With GGA-PBEsol, we obtain for ZrO2:(Y,F) in the polar Pca2₁ phase, 12.5% cation-site Y and 6.25% anion-site F (stress-free, one quasi-random Zr28Y4O60F4 cell, uniform polarization reversal with the polar and spacer layers swapping roles) (remark: the same calculation in r2SCAN+rVV10 missed its lab check; real films switch at far lower fields) an intrinsic coercive field from the maximum slope of the switching path, forward of 10.1 MV/cm and an Ec,int from the path's maximum slope, backward direction of 4.7 MV/cm. With PBEsol on r²SCAN+rVV10 geometries, we obtain for a shorted capacitor of polar (Pca21) Hf0.5Zr0.5O2 (111) between Ru(0001) electrodes (6 cation planes thick, ordered alloy, hcp Ru strained to fit the film, abrupt single-domain model, polarization counted from cubic fluorite, with 1/2 H added for each outermost cation at its top interface, polarized toward the top interface) (remark: not checked against measurements) an out-of-plane internal field E_int in the film (positive if parallel to the polarization) of 0.5 MV/cm. Calculations on thermal atomic layer deposition of ruthenium on Ru(10-15) from (ethylbenzene)(1,3-cyclohexadiene)ruthenium and then H2O (doses: 10 Pa for 2 s then 100 Pa for 10 s, with 5 s purges, PhEt: ethylbenzene, chd: 1,3-cyclohexadiene) with a mean-field microkinetic model on RPBE//rev-vdW-DF2 (worse than guessing on published processes) (remark: this model missed its lab check; every site acts as a step edge in the model; the precursor already loosens a ligand as it lands; the model has no sink for the precursor's carbon, so any that stays limits growth; unlimited, CVD-like growth from an endless supply of gas; not yet steady) yield a net number of Ru atoms deposited per unit area per cycle at 200 °C of 0.53 atoms/nm². With LDA, we obtain for wurtzite AlN in which Ca replaces 4.17% of the cations and O replaces 4.17% of the anions (stress-free, one quasi-random Al46Ca2N46O2 cell, single domain) (remark: not checked against measurements) an elastic stiffness C11 of 369 GPa, an elastic stiffness C12 of 144 GPa, an elastic stiffness C13 of 116 GPa, an elastic stiffness C33 of 334 GPa and an elastic stiffness C44 of 108 GPa. Calculations on an O vacancy with 2 N in place of 2 O beside it near the interface of amorphous Al2O3 on bixbyite In2O3(001) (0.0 Å into the bixbyite In2O3 from interface 1) with r²SCAN (remark: one site in one model; one charge is only metastable; includes a wider rearrangement of the stack; the same calculation in HSE06 missed its lab check) yield a +4/+3 transition level above the VBM of bixbyite In2O3 of 1.94 eV and a +3/+2 transition level above the VBM of bixbyite In2O3 of 2.26 eV. Calculations on the N_O defect in amorphous In2O3 (at an O site originally bonded to In at 2.12 Å, In at 2.15 Å, In at 2.17 Å, In at 2.47 Å, Fermi level at the conduction band minimum, against ½N2 and ½O2) with DD-PBE0 (remark: a learned potential made the glass; not checked against measurements, and a related check on crystals missed; one site in one model; includes a lasting rearrangement of the glass) yield a formation energy in charge state +1 of 4.72 eV. With GGA-PBEsol, we obtain for perovskite SrTiO3 with 1 Y for Sr and 1 Al for Ti in 8 formula units (one quasi-random cell, stress-free, space group P1, pseudocubic axes a ≤ b ≤ c) (remark: not checked against measurements; the cell is polar, so this may be a frozen ferroelectric's response; omits the quantum motion that keeps real SrTiO3 non-polar; includes local shifts around the defects) an ionic polarization calculated from formal charges of 12.4 μC cm⁻². With r²SCAN, we obtain for an O atom (bonded to 1 In, 1 Ga and 2 Zn; 2.93 Å from the defect) at an O vacancy holding one H (charge -1; as H on metal; the missing O was bonded to 2 In and 2 Zn; nearest metals Ga at 1.6 Å, In at 1.6 Å, Zn at 2.1 Å, Ga at 3.2 Å and Zn at 3.4 Å) in amorphous InGaZnO_x (In/Ga/Zn molar ratio 3/1/1) (remark: not checked against measurements; a learned potential made the glass; it may ionize in a larger cell; metals trap two of the electrons, and in HSE06 such forms are almost never as stable as charge +1; without the cell's charged background, about 0.2 eV higher per unit of positive charge; with the core hole its sign may differ) an initial-state ΔBE(O 1s) vs. the O mean in the defect-free film of -0.22 eV and an initial-state contribution to the O 1s binding energy shift, referenced to the same atom with no defect present of -0.57 eV.